Simulation summary

r2SCAN meta-GGA run on Zr3Si4Se in Pmmn finished: average volume per atom = 17.7 Å^3/atom
r2SCAN meta-GGA run on CsRb5BaBi4Zr4O18 in P2/m finished: G = 28 GPa, elastic modulus = 67 GPa
r2SCAN meta-GGA run on In2HfO5 in Pnma, orthorhombic finished: density = 7.91 g/cc, energy relative to the most stable decomposition products = 109 meV per atom, cohesive energy E_c = 5.64 eV atom⁻¹
r2SCAN meta-GGA run on Hf2ReIr in P4/mmm, tetragonal finished: G = 108 GPa, elastic modulus = 280 GPa
HSEsol run on MgZnO2 in Pmc21 finished: ΔH_f = -2.19 eV atom⁻¹
r2SCAN meta-GGA run on SiC in P21, monoclinic finished: ΔH_f = -0.26 eV atom⁻¹ [experimental value: SiC (β, cubic, F-43m): formation enthalpy = -65.3 kJ/mol (298 K)]
r2SCAN meta-GGA run on Hf24In7Ga8B24 in P-62m, hexagonal, (0001) surface plane finished: adsorption energy of the undissociated H2O molecule with the r²SCAN meta-GGA = -0.20 eV
r2SCAN meta-GGA run on LuAu3O6 in P-3m1 finished: average volume per atom = 14.3 Å^3/atom